Task: estimate the r2SCAN result for an O vacancy with added H near the interface of amorphous ZrO2 on amorphous Al2O3 (0.6 Å into the amorphous ZrO2 from interface 1) (remark: one site in one model; shallow levels aren't counted; the passivant doesn't stay bonded at the defect; a nearby site is lower; a lower state of another sort isn't counted; includes a wider rearrangement of the stack; its depth differs with its charge).
Answer: stable charge with the Fermi level at the VBM of amorphous ZrO2 3 e and stable charge with the Fermi level at the CBM of amorphous ZrO2 0.00 e